DFT results

Within DFT (r2SCAN), β-Si3N4 (P63/m) (started as P63) is found to have an energy relative to the P63/m phase of 0.02 meV/atom.